Simulation summary

- the gas-phase dissociative ionization e⁻ + CH2FCHF → CH2FCH⁺ (rearranged) + F + 2 e⁻, parent molecule: 1,2-difluoroethyl radical: PBE0-D3(BJ)//ωB97X-D3(BJ) (remark: not checked against measurements) thermochemical threshold E$_{th}$(0 K) 12.14 eV
- amorphous TiO$_2$ with 4.1 OH/nm², reaction BuPO3H2* → BuPO3H2 at a full inhibitor layer of butylphosphonic acid (bound by BuPO3H2 + OH* → PC4H10O3* + H2O; 3.4 per nm²), 1.46 nm² supercell: transition-state theory on rev-vdW-DF2//r2SCAN+rVV10 (remark: r2SCAN+rVV10 missed its lab check on layers' densities and losses; one patch of a glass that a learned potential made; with estimated vibrations) Arrhenius activation energy for desorption of the gaseous product at 250 °C 1.32 eV, log10(k$_{des}$/s⁻¹) of the gaseous product at 250 °C 6.9
- GaF$_3$(01$\bar{1}$2) at its fivefold site, reaction Ga* + 3 F* + CH4(g) → Ga vacancy + GaF2(CH3)(g) + HF(g) at a top Ga atom (originally bonded to 5 F), 2.01 nm² surface cell: ωB97M-V//r2SCAN+rVV10 (remark: r2SCAN+rVV10 missed its lab check on which materials etch) overall reaction energy, normalised to the number of atoms removed 5.03 eV
- Al-doped wurtzite Ga$_{0.75}$Sc$_{0.25}$N with Al on 8.33% of cation sites, zero stress, single Ga$_{32}$Sc$_{12}$Al$_4$N$_{48}$ SQS, monodomain state: DFT-PBEsol (remark: not checked against measurements) C$_{11}$ 289 GPa, C$_{12}$ 137 GPa, C$_{13}$ 117 GPa, C$_{33}$ 252 GPa, C$_{44}$ 78 GPa
- formation of [Zn(C$_5$H$_7$O$_2$)(H$_2$O)$_4$]⁺ from [Zn(H$_2$O)$_6$]²⁺ and C$_5$H$_7$O$_2$⁻ with release of 2 H$_2$O in aqueous solution, ligand, in any protonation state: acetylacetonate: ωB97M-V/SMD//B3LYP-D4 with 12 explicit outer waters plus a DLPNO-CCSD(T) correction found without them (remark: the same calculation in ωB97M-V/SMD missed its lab check; the method's mean absolute error on like measurements is 2.3 log units) log10 of the complex formation constant at 25 °C 8.8
- the gas-phase dissociative electron attachment e⁻ + HfCl3(dmp) → HfCl2(dmp)⁻ + Cl, dmp: 3-dimethylaminopropyl: r2SCAN-D4//ωB97X-D3(BJ) (remark: not checked against measurements) thermochemical threshold E$_{th}$(0 K) 4.92 eV
- trigonal Ta$_2$N (P$\bar{3}$1m), F interstitial migration, 1 bar F$_2$ atmosphere, fastest transport direction, lying in the (001) plane, ideal dilute solution assumed, compound formation excluded: r2SCAN+rVV10 + harmonic transition-state theory on rescaled r2SCAN geometries and vibrations (remark: not checked against measurements; reaching this path from the most stable site may cost more) log₁₀ of the permeability Φ (atoms m⁻¹ s⁻¹) at 800 °C 15.4
- H-transfer step from adsorbed CH$_3$C(O)O to the Rh(111) surface, CH$_3$C(O)O* → CH$_2$C(O)O* + H*: r2SCAN+rVV10//rev-vdW-DF2 (remark: the same calculation in rev-vdW-DF2 missed its lab check; the slab's lower magnetic state isn't used) forward activation barrier from the adsorbed reactant 0.94 eV
- cubic Au (Fm$\bar{3}$m), Ni_Au at the (111) CTB: DFT-r2SCAN μ(Ni) at the nearest site to the fault plane 0.36 μ_B, local magnetic moment on Ni in the bulk-like region away from the fault 0.35 μ_B
- an O vacancy in amorphous In-Ga-Zn oxide (In:Ga:Zn = 1:1:2), 162-atom sample no. 2: HSE06 + transition-state theory with r2SCAN prefactors (remark: a learned potential made the glass; not checked against measurements) defect diffusivity at 100 °C in charge state +2, as log10(D in cm²/s) -19.9, defect diffusivity at 200 °C in charge state +2, as log10(D in cm²/s) -15.8, defect diffusivity at 300 °C in charge state +2, as log10(D in cm²/s) -13.3, defect diffusivity at 400 °C in charge state +2, as log10(D in cm²/s) -11.5
- iPrOH adsorbed on Si0.5Ge0.5(100)-(2×1), with one H on each dimer atom, coverage 0.82 per nm², intact: r2SCAN+rVV10 (remark: one random arrangement of the alloy) q$_{ads}$ (Bader, net) -0.03 e, adsorption-induced change in vacuum level, ΔE$_{vac}$ -0.34 eV
- intermediate of the gas-phase ligand exchange Rh(Me-amd)(CO)2 + BH3 → RhH(CO)2 + BH2N(C(CH3)(NCH3))(CH3), singlet, with both the old and the new bonds; Me-amd: N,N'-dimethylacetamidinate: ωB97M-V//ωB97X-D3(BJ) (remark: not checked against measurements) ΔH_298 with respect to the isolated reactants -221.7 kJ mol⁻¹
- hexagonal ZrIrSn (P$\bar{6}$2c), geometry optimized at the r²SCAN level: HSE06 + Boltzmann transport with a constant mean free path (remark: the same calculation in r2SCAN missed its lab check; so anisotropic that a polycrystal's value can lie far from the mean) n$_H$(295 K) from the magnitude of the mean Hall coefficient 0.405 ×10²² cm⁻³, Hall mobility per nm of mean free path at 295 K 3.85 cm²/Vs
- gaseous HfF2, name: hafnium difluoride: ωB97X-D3(BJ) Hirshfeld atomic charge of Hf 0.54 e, partial charge per F atom (Hirshfeld) -0.27 e
- dried amorphous SiO$_2$ surface with strained, exposed Si and a free OH density of 1.4 nm⁻², B atom (bonded to 3 Cl, and to O of the surface) of intact adsorbed BCl3, surface coverage 0.69 nm⁻²: PBEsol ΔSCF on r2SCAN+rVV10 geometries (remark: not checked against measurements; one small patch, and a learned potential made the glass; the surface is metastable, as it has a lower form; at best metastable, as a reacted form is lower) shift in B 1s core ionisation energy relative to boron attached to 3 Cl in BCl$_3$ gas -1.09 eV
- hexagonal ZrB$_2$ (P6/mmm), neutral Zr vacancy ($\mathrm{V_{Zr}}$), Δμ_Zr = 0 relative to the pure element: RPBE on rescaled r2SCAN geometries (remark: not checked against measurements) defect formation energy 5.00 eV